Hf3S4Se2, sheet by HSE06@PBE -> E_vac − E_CBM 4.6 eV